cinnabar-type CdTe (P3221), on the lattice of HgTe by MACE-MPA-0+D3(BJ) (machine-learned potential) -> shear modulus (Hill average) 17.10 GPa, Young's modulus (Hill average) 45.81 GPa, elastic constant C11 63.41 GPa, elastic constant C12 30.24 GPa, elastic constant C13 42.16 GPa, elastic constant C33 82.59 GPa; vs measured: unstrained CdTe (F-43m): shear modulus 14 GPa (polycrystal, 298 K); unstrained CdTe (zincblende, F-43m): Young's modulus 37 GPa
monoclinic NiSnNb2O8 (#12) by GGA-PBE -> shortest distance from O to its first shell of neighbours 1.777 Å, longest distance from O to its first shell of neighbours 2.149 Å
ilmenite CdSnO3 (R-3), +2.4% uniaxial strain along [0001], other dimensions held by GGA-PBEsol -> energy relative to the unstrained cell 3.562 meV/atom, uniaxial stress, positive in tension 4.004 GPa
hexagonal MoNbN2 (#187) by LDA -> density of states within about 0.2 eV of the Fermi level 0.462 states/eV per atom, mean Fermi velocity 3.799 10⁵ m/s
trigonal selenium (#152), +1% biaxial strain in the (0001) plane by PBE+D3(BJ) (remark: doubtful) -> static dielectric constant 23.6; vs measured: unstrained Se (hexagonal (grey, metallic), P3121): static permittivity 8.5 (at 3.3 cm wavelength)
monoclinic CsRbLi4Br6 (#12) by rVV10 -> hole mass (harmonic mean over directions) 0.934 m_e
trigonal HfNb5CN5 (#156), at 4 GPa by GGA-PBE -> calculated band gap 0.00 eV
GaAlP2 (Cm), -0.75% uniaxial strain along [010] by GGA-PBE -> lattice constant a 25.56 Å, lattice constant b 3.868 Å, lattice constant c 6.754 Å, density 3.170 g/cm³, mean distance to the nearest neighbour 2.378 Å, shortest distance from Al to its first shell of neighbours 2.375 Å
tetragonal Sr2Co6As5 (#139) by GGA-PBE -> lattice constant a 3.851 Å, lattice constant c 29.89 Å
Ga5AlP6 (Cm), +0.75% shear strain between [001] and [010] by HSE06@PBE -> calculated smallest direct gap 2.401 eV
tetragonal PtNiGeSi (#99) by GGA-PBEsol -> volume 13.6 Å³/atom
TiNiGeSi (Pm), +2% uniaxial strain along [100] by GGA-PBEsol -> volume 14.0 Å³/atom
hexagonal Pt2Au2CdGe (#187) by GGA-PBEsol -> density of states within about 0.2 eV of the Fermi level 0.402 states/eV per atom
zincblende copper(I) chloride by GGA-PBEsol (remark: doubtful) -> static dielectric constant 8.1; vs measured: static permittivity 7.4
orthorhombic TiTaNb5Ru7 (#38) by GGA-PBE (remark: without LO-TO splitting) -> highest zone-center phonon frequency 264 cm-1
rhombohedral As2SeTe2 (#160) by PET-OMAD-S+D3(BJ) (machine-learned potential) -> formation energy -0.05 eV/atom